DFT results

| Formula | Space group | Case | Theory | Remark | Result |
|---|---|---|---|---|---|
| PrCu2B2 | No. 69 | - | PBEsol+U | - | total magnetic moment per atom 0.40 μ_B/atom |
| InVO4 | I41/a | - | HISS | - | calculated Eg (direct) 4.199 eV |
| Rb2NaAlF6 | P-3m1 | - | DFT-HSE06 | without LO-TO splitting | highest-frequency Γ mode without LO–TO splitting 604 cm-1 |
| ordered ZnSn0.5Si0.5As2 | No. 121 | under biaxial strain of -0.8% in the (001) plane | PET-OMAD-S (machine-learned potential) | - | mean atomic volume 22.9 Å³ per atom |
| InBN2 | No. 115 | +1.5% (110) biaxial strain, out-of-plane dimension fixed | r²SCAN+rVV10 | - | energy relative to the unstrained structure 7.063 meV per atom; avg. in-plane stress (+ = tension) 7.570 GPa |
| ordered In0.4Al0.6Sb | No. 119 | at 1 GPa | CAM-B3LYP | - | mean atomic volume 30.8 Å³ per atom |
| Zr6NiGa2 | No. 189 | at 6 GPa | DFT-HSE06 | without LO-TO splitting | highest-frequency Γ mode without LO–TO splitting 239 cm-1 |
| silver tungsten sulfide (Ag2WS4) | No. 121 | +3% [100] uniaxial strain, lateral dimensions fixed | DD-RSH-CAM | - | calculated Eg (direct) 3.040 eV |
| ordered PbSe0.5S1.5 | No. 42 | - | BEEF-vdW | - | arithmetic mean of the Voigt and Reuss shear moduli 19.23 GPa; VRH-averaged elastic modulus E 50.77 GPa; highest Γ-point phonon frequency of the simulation cell 454.5 cm-1; isotropic Poisson ratio (VRH) 0.320; longitudinal wave speed cL in a polycrystal 3.388 km/s; isotropic aggregate VS 1.742 km/s |
| MgZn2S3 | P3m1 | +1% biaxial strain in the (0001) plane | PBEsol on HSE06 bands+SOC | - | spherically averaged electron mobility μn (300 K) 331.7 cm²/(V s); average electron mobility in the strained plane at room temperature 343.5 cm²/(V s); electron mobility μ⊥ (perpendicular to the strained plane, T = 300 K) 308.1 cm²/(V s); isotropically averaged hole mobility (T = 300 K) 21.55 cm²/(V s); average hole mobility in the strained plane at room temperature 19.64 cm²/(V s); hole mobility perpendicular to the strained plane at room temperature 25.37 cm²/(V s) |
| IrPdSi | No. 216 | - | RPA@r²SCAN | - | ΔHf -0.53 eV/atom |
| Hf4AgGaN2 | No. 187 | - | DFT-HSE06 | - | near-Fermi-level density of states (DOS, window half-width ≈ 0.2 eV) 0.314 states/eV per atom |
| ordered Ac2Se1.5S0.5Te | No. 8 | +0.5% axial strain in the [010] direction | DFT-PBEsol | - | distance from sulfur to the furthest atom in its first coordination sphere 3.008 Å; average transverse strain -0.202 % |
| ZrPtZn | No. 63 | - | SevenNet-l3i5 (machine-learned potential) | - | ΔHf -0.83 eV/atom |
| beta-As2Te3 | R-3m | +1.6% biaxial strain in the (0001) plane | PET-OMAD-S+D3(BJ) (machine-learned potential) | - | lowest zone-center optical phonon frequency (negative if imaginary) 63.86 cm-1 |
| MgTiRu2 | P4/mmm | - | MS-PBEl | - | ΔHf -0.33 eV/atom |